First-principles data

ScNbNi₂Sn₂ (R3m) | r²SCAN | E_form -0.58 eV atom⁻¹
BiXeF₇ (P1) | r2SCAN+D4 | E_form -1.53 eV atom⁻¹
LuAcO₂Cl₂ (Pmc2₁) | r²SCAN | E_form -3.40 eV atom⁻¹
ZnCr₂F₁₂ (R3̄) | r2SCAN+U | E_form -2.35 eV atom⁻¹
KAuTe (P6̄m2) | r²SCAN | E_form -0.77 eV atom⁻¹
FeCo2Ir2 (P63/mmc) | r²SCAN | E_form -0.01 eV atom⁻¹
Y₂Pd₂In (P4/mbm) | PBE | E_form -0.87 eV atom⁻¹
Cl₂·H₂O (P2/c) | r2SCAN+D4 | E_form -0.66 eV atom⁻¹
TaW2Ni2C3 (I4/mmm) | r²SCAN | E_form -0.04 eV atom⁻¹
Li₃BaCuSe₃ (Pmma) | r2SCAN+rVV10 | E_form -1.40 eV atom⁻¹
Rb₃HgF₅ (P6₃/mcm) | r2SCAN+rVV10 | E_form -2.48 eV atom⁻¹
RuSi₃P₃ (Cm) | r²SCAN | E_form -0.33 eV atom⁻¹
ReCoNi₂ (Pmmn), spin-restricted | r²SCAN | E_form 0.09 eV atom⁻¹
Li₈SnAs (P3̄m1) | PBE | E_form -0.45 eV atom⁻¹
Li₂TiO₃ (C2/m) | r2SCAN+U | E_form -2.88 eV atom⁻¹ [observed: Li2TiO3 (C2/c): formation enthalpy = -1670.7 kJ/mol (298.15 K)]
Ba₂TeCl₃ (I4/mmm) | r²SCAN | E_form -2.53 eV atom⁻¹
Pb2FeOsO6 (R3) | r2SCAN+rVV10 | E_form -1.37 eV atom⁻¹
botallackite (Cu₂(OH)₃Cl) | r2SCAN+rVV10 | E_form -0.94 eV atom⁻¹ [observed: Cu4Cl2(OH)6 (atacamite, Pnma): formation enthalpy = -396.2 kcal/mol]
GaI₂Br (P2₁/c) | r2SCAN+D4 | E_form -0.67 eV atom⁻¹
LaB₆ (Pm3̄m) | PBE | E_form -0.56 eV atom⁻¹ [observed: formation enthalpy = -400 kJ/mol (cubic hexaboride)]
Rb₂IrN₂ (P3̄m1) | r²SCAN | E_form -0.10 eV atom⁻¹
LiAuF₄ (I4/mcm) | r²SCAN | E_form -1.87 eV atom⁻¹
NaH3F4 (R-3) | r2SCAN+rVV10 | E_form -2.07 eV atom⁻¹
Sr₂Ni₃ (P3̄m1) | r²SCAN | E_form -0.05 eV atom⁻¹
Tl2BaTe2 (R-3m) | r2SCAN+rVV10 | E_form -0.96 eV atom⁻¹
Li₂CO₃ (C222₁) | r²SCAN | E_form -2.01 eV atom⁻¹ [observed: Li2CO3 (C2/c): formation enthalpy = -1215.9 kJ/mol (298 K)]
FeAmO₃ (Pnma) | r2SCAN+U | E_form -2.54 eV atom⁻¹
BiInO₃ (R3c) | r2SCANh | E_form -1.51 eV atom⁻¹
Mn4Ni5Sb4 (P-43m) | r²SCAN | E_form -0.31 eV atom⁻¹
Ca₂CN (C2/m) | r²SCAN | E_form -0.68 eV atom⁻¹
sulvanite-type Cu₃TaS₄ | r²SCAN | E_form -0.72 eV atom⁻¹
Ag₂Ba₃O₄Br (P4/mmm) | r2SCAN+rVV10 | E_form -1.93 eV atom⁻¹